DFT results

r2SCAN+rVV10 run on MnRbO2 (space group P-1, #2), neutral missing O atom (V(O)) (site 4 of 6), 24-atom host supercell (remark: not the ground state; doubtful: a missing or small moment may come from starting with too little spin, or none) finished: net spin magnetisation per cell = 24 μ_B, largest single-site spin moment (m_max) = 3.506 μ_B
RS-DDH run on Fr2GeAs2 (space group C2/c, #15), neutral missing As atom (V(As)), 30-atom host supercell finished: net spin magnetisation per cell = 1 μ_B, largest single-site spin moment (m_max) = 0.145 μ_B
DFT (LDA) run on Ga3PAs2 (space group P3m1), neutral As vacancy (site 1 of 4), 36-atom cell (remark: doubtful) finished: net spin magnetisation per cell = 0.492 μ_B, largest single-site spin moment (m_max) = 0.041 μ_B
BEEF-vdW run on GaAlSe3, Sn substituting for Ga in a sheet, 1 in 6 finished: net spin magnetisation per cell = 1 μ_B, largest single-site spin moment (m_max) = 0.160 μ_B
DFT (r2SCAN) run on Cd5HgS2Se4 (space group P3), Ag substituting for Cd (next to 1 S and 3 Se), 1 in 15 (remark: doubtful) finished: net spin magnetisation per cell = 0.500 μ_B, largest single-site spin moment (m_max) = 0.074 μ_B
DFT (r2SCAN) run on TiZr2GeO8 (space group Imm2, #44), neutral missing Zr atom (V(Zr)) (site 1 of 2), 36-atom host supercell finished: net spin magnetisation per cell = 4 μ_B, largest single-site spin moment (m_max) = 1.176 μ_B
DFT (r2SCAN) run on Hg2CdMgS4 (space group I-42m, #121), substitutional Tl impurity at the Cd site (Tl(Cd)), sublattice concentration 1/8 (remark: doubtful: the moment doesn't fit the electron count, so bands are partly filled on this k-mesh) finished: net spin magnetisation per cell = 0.750 μ_B, largest single-site spin moment (m_max) = 0.154 μ_B
DFT (PBEsol) run on ZrMgNa2Se4 (space group P2/m, #10), neutral missing Se atom (V(Se)) (next to 2 Mg, 3 Na and 1 Zr), 32-atom host supercell (remark: doubtful) finished: net spin magnetisation per cell = 0.169 μ_B, largest single-site spin moment (m_max) = 0.045 μ_B
SOGGA run on Cu2NiCo (space group P-6m2, #187), substitutional Fe impurity at the Ni site (Fe(Ni)), sublattice concentration 1/9 (remark: doubtful) finished: net spin magnetisation per cell = 18.68 μ_B
DFT (PBEsol) run on V2MgO2F8, neutral missing vanadium atom (Va(V)) in a sheet, 26-atom host supercell finished: net spin magnetisation per cell = 1 μ_B, largest single-site spin moment (m_max) = 0.356 μ_B
AM05 run on lanthanum oxyorthosilicate (space group P21/c, #14), substitutional Br impurity at the O site (Br(O)) (site 4 of 5), sublattice concentration 1/40 finished: net spin magnetisation per cell = 1 μ_B, largest single-site spin moment (m_max) = 0.309 μ_B
DSH run on In2S2Te (space group I41md, #109), substitutional As impurity at the S site (As(S)), sublattice concentration 1/12 (remark: doubtful) finished: net spin magnetisation per cell = 0.500 μ_B, largest single-site spin moment (m_max) = 0.180 μ_B